{"formula": "vacuum-separated ZrO2 (100) slab containing 6 cation planes and constructed from the non-centrosymmetric orthorhombic structure (space group Pca2_1)", "case": "polar axis c, 1×2 cell, bare, doped with 2 Gd for Zr and 1 O vacancy per 51 Å² cell, dopants in the outermost cation layer", "xc": "r2SCAN+rVV10", "remark": "this method missed its lab check; the doped film is only metastable; the doped film is only metastable with the dopants in the middle", "segregation energy from the film's middle (negative if favorable) [eV per Gd]": -0.524}